DFT results

crystal; space group; case; theory; formation energy from the elements [eV per atom]; experiment
NiCN₂; R3̄m; -; r2SCAN meta-GGA; 0.04; -
Be₃ScO₃(BO₃); R3; -; r2SCAN meta-GGA; -2.94; -
PmZn6; I4/mmm; -; r2SCAN meta-GGA; -0.24; -
Li₂BeP₄O₁₂; C222₁; -; HSE06 hybrid DFT; -2.31; -
CsHgSbSe3; Cmcm; -; r2SCAN meta-GGA; -0.61; -
barium cobalt oxide (Ba₇Co₂O₁₀); Cmce; -; r2SCAN meta-GGA; -2.44; -
Lu₃GeN; Pm3̄m; -; GGA-PBE; -0.92; -
CrVF5; C2/c; -; r2SCAN meta-GGA; -3.03; -
cobalt silicide (Co₂Si₃); P4̄c2; -; r2SCAN meta-GGA; -0.17; -
BaAl2As2; P63/mmc; -; r2SCAN+rVV10; -0.79; -
sodium bismuth oxide (Na₅BiO₄); P1̄; -; r2SCAN meta-GGA; -1.40; -
rubidium lithium beryllium chloride (RbLiBeCl₄); I4̄; -; GGA-PBE; -1.76; -
cobalt chromium oxide (CoCr₂O₇); C2; -; r2SCAN+U; -1.56; -
NaFe₃O₂N₂; R3̄m; -; r2SCAN meta-GGA; -0.83; -
intermetallic PtBi₄; P4/nbm; -; r2SCAN+rVV10; -0.07; -
intermetallic GdCoIr₄; P6₃/mmc; -; r2SCAN meta-GGA; -0.31; -
lithium magnesium aluminum fluoride (LiMg₂AlF₈); P312; -; r2SCAN meta-GGA; -3.73; -
rubidium sodium thallium oxide (Rb₂Na₃TlO₄); Ibam; -; r2SCAN meta-GGA; -1.22; -
YBO₃; Cm; -; r2SCAN meta-GGA; -3.29; -
rubidium molybdenum sulfide (RbMo₃S₃); P6₃/m; -; r2SCAN+rVV10; -0.95; -
Cd₂P₂Se₆; R3̄; -; r2SCAN+rVV10; -0.41; -
CoBeB; Ima2; -; r2SCAN meta-GGA; -0.24; -
CrMoO3; R3c; -; r2SCAN+U; -2.12; -
Ca(ClO₂)₂; Ccce; -; r2SCAN meta-GGA; -0.93; Ca(ClO2)2 (phase not stated): formation enthalpy = -162.1 kcal/mol (298 K)
cubic Ag₂O; Pn3̄m; -; r2SCAN+rVV10; -0.13; formation enthalpy = -31 kJ/mol (cubic, 298 K)
Re; Pm3̄n; no spin; GGA-PBE; 0.17; -
orthorhombic CaTiO3; Pnma; -; r2SCAN+U; -3.46; formation enthalpy = -1660.6 kJ/mol (298 K)
SrZn2P2; P-3m1; -; r2SCAN meta-GGA; -0.84; -
intermetallic ReMn₂; Fd3̄m; -; GGA-PBE; -0.07; -
Cs₄CrP₂Cl₂; C2/m; -; r2SCAN+rVV10; -1.27; -
barium thulium oxide (Ba₃Tm₄O₉); R32; -; r2SCAN meta-GGA; -3.56; -
potassium iron chromium oxide (KFeCrO₄); Cc; -; r2SCAN+U; -1.89; -